We ran r2SCAN shifted to the HSE06 gap on In2Sn3S7 [P21/m, #11] and found that its refractive index at 589 nm (at 33° from c) is 3.20, its refractive index at 589 nm (along b) is 3.43 and its refractive index at 589 nm (at 17° from a) is 3.75.